Calculated properties

At the LAK on r2SCAN geometries level, an O atom (bonded to 1 In, 1 Ga and 1 Zn at 1.87 to 2.12 Å) in amorphous InGaZnO4 (cooled at 3 K/ps) (defect-free, quenched sample 3) (remark: such values missed their lab check; a learned potential made the glass) shows a nuclear quadrupole coupling constant C_Q of ¹⁷O of 3.12 MHz.